Computed values

corundum (Al₂O₃), substitutional F impurity at the O site paired with a substitutional Hf impurity at the Al site, q = 0 by DFT (r2SCAN) (remark: such values missed their lab check, which had only other elements) => Al 2p EB(defective) − EB(pristine) in the initial-state picture for an atom 2.2 Å from the defect centre 0.30 eV, initial-state Al 2p core-level binding-energy shift relative to the perfect crystal (single atom 2.5 Å from the defect center, lower value of the 2 inequivalent sites at that distance) -1.56 eV, initial-state Al 2p core-level shift (CLS, binding-energy scale) from pristine bulk for one atom in the shell 2.5 Å from the defect center, higher in value of the shell's 2 site classes 0.54 eV, Al 2p EB(defective) − EB(pristine) in the initial-state picture for an atom 3.0 Å from the defect centre -0.22 eV, Al 2p EB(defective) − EB(pristine) in the initial-state picture for an atom 3.8 Å from the defect centre -0.42 eV
AlN, substitutional S impurity at the N site paired with a substitutional Si impurity at the Al site, q = 0 by DFT (r2SCAN) (remark: such values missed their lab check, which had only other elements) => initial-state contribution to the Al 2p XPS binding-energy shift from the pristine crystal, averaged over 4 atoms 2.9 Å from the defect centre 0.28 eV, initial-state Al 2p core-level binding-energy shift relative to the perfect crystal (single atom 3.4 Å from the defect center, lower value of the 2 inequivalent sites at that distance) -0.30 eV, initial-state Al 2p core-level binding energy shift relative to the pristine crystal, averaged over 2 atoms at 3.4 Å from the defect center (higher value of 2 inequivalent site types at that distance) 0.09 eV, Al 2p EB(defective) − EB(pristine) in the initial-state picture for an atom 3.5 Å from the defect centre -0.28 eV, Al 2p EB(defective) − EB(pristine) in the initial-state picture for an atom 5.9 Å from the defect centre -0.35 eV